Computed values

PET-OMat-S (machine-learned potential) predicts that RuSn2 [I4/mcm] (-1.6% biaxial strain in the (100) plane) has an E(ε) − E(0) of 7.033 meV per atom and an average in-plane normal stress (+ tensile, − compressive) of -3.626 GPa.

DFT-PBEsol predicts that Ba2MgIn3 [Cm] (remark: without LO-TO splitting) has a top zone-centre optical mode of 216 cm-1.

r2SCAN+rVV10 gives NiGaGe [P4/nmm] a theoretical band-gap energy of 0.0 eV.

DFT-PBEsol gives SrO [P63mc] (on the lattice of BaO) (remark: doubtful: two programs disagree under PBEsol) an ε(0) of 12. In the lab, unstrained SrO (Fm-3m) shows a static permittivity of 13.3 (273 K, at 2 MHz).

hybrid DFT (HSE06) predicts that Zn4SSe2Te [Pmm2] (+3.6% shear strain between [100] and [010]) has a mean distance to the closest neighbouring atom of 2.463 Å, a min. Te–1NN distance of 2.609 Å and a longest Te–X distance (X = first-shell neighbor) of 2.611 Å.

hybrid DFT (HSE06) predicts that ZrTaAu [P4/nmm] has a density of states N(E) averaged over approximately EF ± 0.4 eV of 0.639 states/eV per atom.

r2SCAN+SOC predicts that AgCuIn [I4mm] (-4.5% biaxial strain in the (100) plane, other dimensions held) has a density of states N(E) averaged over approximately EF ± 0.2 eV of 0.210 states/eV per atom, a ⟨vF⟩ of 13.03 10⁵ m/s, an E(ε) − E(0) of 49.64 meV per atom and an average in-plane normal stress (+ tensile, − compressive) of -11.77 GPa.

DFT-PBEsol gives Ga4GeSb2Te [I-42m] an elastic constant C44 of 38.31 GPa, a ν_VRH of 0.253, a speed of sound (longitudinal, polycrystalline) of 4.090 km s⁻¹, an aggregate shear-wave velocity VS of 2.353 km s⁻¹ and a Debye temperature derived from elastic moduli of 258.0 K.